Task: estimate the PBEsol on r2SCAN+rVV10 geometries result for a short-circuited TiN(111)/ZrO₂(001)/TiN(111) capacitor with a polar Pca2_1 film and Ti-terminated electrodes (8 cation planes thick, rock-salt TiN strained to fit the film, abrupt single-domain model, polarization counted from cubic fluorite, with 1/2 O removed and 1/2 F added for each outermost cation at its top interface, polarized away from the top interface) (remark: not checked against measurements; includes any change in the interface's reconstruction).
Answer: energy change from the stoichiometric interface (relative to O2 and F2 at 0 K, uncorrected) 0.93 eV per O replaced